CCSD(T)//ωB97X-D3(BJ) run on ZrCl3⁺ formation from gas-phase ZrCl3I (e⁻ + ZrCl3I → ZrCl3⁺ + I + 2e⁻) (remark: not checked against measurements) finished: thermochemical threshold at 0 K = 11.25 eV
PBE0-D3(BJ)//ωB97X-D3(BJ) run on dissociative attachment process e + CCl3O → O⁻ + CCl3 in the gas phase, parent molecule: trichloromethoxy radical (remark: not checked against measurements) finished: thermochemical threshold at 0 K = 2.26 eV
r2SCAN-D4//ωB97X-D3(BJ) run on gas-phase dissociative ionization e⁻ + C2F5CH=CH2 → CH2CHCF2⁺ + CF3 + 2 e⁻, parent molecule: 3,3,4,4,4-pentafluoro-1-butene finished: thermochemical threshold at 0 K = 10.93 eV
PBE0-D3(BJ)//ωB97X-D3(BJ) run on the gas-phase ion-pair formation e⁻ + GeH3Cl → GeH3⁺ + Cl⁻ + e⁻ (remark: not checked against measurements) finished: thermochemical threshold at 0 K = 8.56 eV
r2SCAN-D4//ωB97X-D3(BJ) run on the gas-phase dissociative ionization e⁻ + CHBr2 → CHBr + Br⁺ + 2 e⁻ (remark: not checked against measurements; a ground state's spin is unsure) finished: thermochemical threshold at 0 K = 14.97 eV
ωB97M-V//ωB97X-D3(BJ) run on gas-phase ion-pair formation e⁻ + InMe(PH3) → InMe⁻ + PH3⁺ + e⁻ (remark: not checked against measurements) finished: thermochemical threshold at 0 K = 9.87 eV
CCSD(T)//ωB97X-D3(BJ) run on dissociative attachment process e + TaOI2 → I⁻ + TaOI in the gas phase (remark: not checked against measurements; a ground state's spin is unsure) finished: thermochemical threshold at 0 K = 0.85 eV
CCSD(T)//ωB97X-D3(BJ) run on the gas-phase dissociative ionization e⁻ + Al(NCO)2 → Al(NCO) + NCO⁺ + 2 e⁻ (remark: not checked against measurements) finished: thermochemical threshold at 0 K = 14.88 eV
B2GP-PLYP-D3(BJ)//ωB97X-D3(BJ) run on gas-phase electron-impact dissociative ionization IF + e⁻ → F⁺ + I + 2e⁻ (remark: not checked against measurements) finished: thermochemical threshold at 0 K = 19.96 eV
r2SCAN-D4//ωB97X-D3(BJ) run on gas-phase dissociative ionization e⁻ + Sn(hmds) → Sn + hmds⁺ (rearranged) + 2 e⁻, hmds: bis(trimethylsilyl)amido (remark: not checked against measurements; an atom's spin-orbit lowering may be too small) finished: thermochemical threshold at 0 K = 8.88 eV
PBE0-D3(BJ)//ωB97X-D3(BJ) run on gas-phase dissociative ionization e⁻ + InMe(NCO) → InMe + NCO⁺ + 2 e⁻ (remark: not checked against measurements) finished: thermochemical threshold at 0 K = 14.37 eV
ωB97M-V//ωB97X-D3(BJ) run on gas-phase dissociative ionization e⁻ + TaCl3(OEt) → TaCl2(OEt)⁺ + Cl + 2 e⁻ (remark: not checked against measurements) finished: thermochemical threshold at 0 K = 11.12 eV
CCSD(T)//ωB97X-D3(BJ) run on gas-phase dissociative electron attachment e⁻ + AlH2(iPr) → AlH2⁻ + iPr (remark: not checked against measurements) finished: thermochemical threshold at 0 K = 1.93 eV
PBE0-D3(BJ)//ωB97X-D3(BJ) run on e + HfCl3(OH) → OH + HfCl3+ + 2e (dissociative ionization, gas phase) (remark: not checked against measurements) finished: thermochemical threshold at 0 K = 13.38 eV
PBE0-D3(BJ)//ωB97X-D3(BJ) run on CH(g) + e⁻ → C(g) + H⁻(g) (remark: not checked against measurements) finished: thermochemical threshold at 0 K = 2.83 eV
ωB97M-V//ωB97X-D3(BJ) run on dissociative attachment process e + PtOF → F⁻ + PtO in the gas phase (remark: not checked against measurements; a ground state's spin is unsure) finished: thermochemical threshold at 0 K = 0.70 eV
ωB97M-V//ωB97X-D3(BJ) run on gas-phase ion-pair formation e⁻ + Ru(acac)2(CO)2 → Ru(acac)(CO)2⁺ + acac⁻ + e⁻, acac: acetylacetonato (remark: not checked against measurements) finished: thermochemical threshold at 0 K = 7.97 eV
CCSD(T)//ωB97X-D3(BJ) run on the gas-phase ion-pair formation e⁻ + InMe2(iPr) → InMe(iPr)⁺ + CH3⁻ + e⁻ (remark: not checked against measurements) finished: thermochemical threshold at 0 K = 8.33 eV
r2SCAN-D4//ωB97X-D3(BJ) run on gas-phase dissociative ionization e⁻ + Mo(NMe2) → Mo⁺ + NMe2 + 2 e⁻ (remark: not checked against measurements) finished: thermochemical threshold at 0 K = 9.54 eV
r2SCAN-D4//ωB97X-D3(BJ) run on the gas-phase dissociative ionization e⁻ + isoprene → CH3C(CH2)CCH2 + H⁺ + 2 e⁻, parent molecule: 2-methyl-1,3-butadiene finished: thermochemical threshold at 0 K = 17.60 eV
PBE0-D3(BJ)//ωB97X-D3(BJ) run on ionizing electron–molecule collision e + Zn(SH) → SH + Zn⁺ + 2e in the gas phase (remark: not checked against measurements) finished: thermochemical threshold at 0 K = 10.62 eV
B2GP-PLYP-D3(BJ)//ωB97X-D3(BJ) run on gas-phase dissociative ionization e⁻ + In(OEt) → In⁺ + OEt + 2 e⁻ (remark: not checked against measurements; a structure keeps a stray imaginary mode) finished: thermochemical threshold at 0 K = 9.21 eV
ωB97M-V//ωB97X-D3(BJ) run on electron-attachment-induced OH loss from gas-phase S(OH)2 giving S(OH)⁻ (remark: not checked against measurements) finished: thermochemical threshold at 0 K = 1.59 eV
ωB97M-V//ωB97X-D3(BJ) run on gas-phase electron-impact dissociative ionization HfF(NH3) + e⁻ → F⁺ + Hf(NH3) + 2e⁻ (remark: not checked against measurements) finished: thermochemical threshold at 0 K = 24.63 eV